r2SCAN run on CaHg2 (P6/mmm) finished: density ρ = 9.69 g/cm3, E_compound − E_competing phases = -34 meV/atom, E_coh = 1.53 eV atom⁻¹, Fermi-level density of states = 0.43 per eV per atom
r2SCAN run on Ti3PdO (Pm-3m) finished: density ρ = 6.49 g/cm3, E_compound − E_competing phases = 37 meV/atom, E_coh = 5.59 eV atom⁻¹, Fermi-level density of states = 0.76 per eV per atom
r2SCAN run on SrN2 (I4/mmm) finished: density ρ = 4.23 g/cm3
r2SCAN run on Lu6YOs3 (P4/mmm) finished: density ρ = 11.84 g/cm3, E_compound − E_competing phases = 37 meV/atom, E_coh = 5.73 eV atom⁻¹, Fermi-level density of states = 0.51 per eV per atom
PBE run on Cu3Au-type La3In finished: density ρ = 6.75 g/cm3, E_compound − E_competing phases = -25 meV/atom, E_coh = 4.06 eV atom⁻¹, Fermi-level density of states = 1.71 per eV per atom
optB86b-vdW run on BiHg2F5 (Amm2) finished: density ρ = 8.53 g/cm3
r2SCAN+rVV10 run on Ca2GaAlSi2 (P-6m2) finished: density ρ = 2.98 g/cm3, E_compound − E_competing phases = 18 meV/atom, E_coh = 3.96 eV atom⁻¹, Fermi-level density of states = 0.30 per eV per atom
r2SCAN run on Ac3GaO6 (R-3), no spin finished: density ρ = 8.21 g/cm3, E_coh = 6.15 eV atom⁻¹
r2SCAN run on Na2CuP (Cmcm) finished: density ρ = 3.01 g/cm3, E_compound − E_competing phases = -37 meV/atom, E_coh = 2.83 eV atom⁻¹
r2SCAN run on Th2Pd (I4/mcm) finished: density ρ = 11.86 g/cm3, E_compound − E_competing phases = 1 meV/atom, E_coh = 5.84 eV atom⁻¹, Fermi-level density of states = 0.97 per eV per atom
r2SCAN run on sodium tetrafluoroaurate(III) (I4/mcm) finished: density ρ = 5.98 g/cm3, E_compound − E_competing phases = -98 meV/atom, E_coh = 3.25 eV atom⁻¹; vs experiment: density = 5.88 g/cm³ (KBrF4 type, powder, X-ray density)
r2SCAN run on CaNiC (P4/mmm) finished: density ρ = 3.84 g/cm3, E_compound − E_competing phases = 223 meV/atom, E_coh = 4.80 eV atom⁻¹, Fermi-level density of states = 0.24 per eV per atom
r2SCAN run on cubic sodium magnesium hydride finished: density ρ = 1.49 g/cm3, E_compound − E_competing phases = 18 meV/atom, E_coh = 2.24 eV atom⁻¹
r2SCAN run on LaRePO (P4/nmm) finished: density ρ = 8.74 g/cm3, E_compound − E_competing phases = 11 meV/atom, E_coh = 6.40 eV atom⁻¹, Fermi-level density of states = 0.31 per eV per atom
r2SCAN+rVV10 run on BaBiPo8 (I4mm) finished: density ρ = 8.72 g/cm3, E_coh = 2.75 eV atom⁻¹, Fermi-level density of states = 0.395 per eV per atom
r2SCAN run on MgRh2Al (Fm-3m) finished: density ρ = 7.75 g/cm3, E_compound − E_competing phases = -15 meV/atom, E_coh = 4.94 eV atom⁻¹, Fermi-level density of states = 0.27 per eV per atom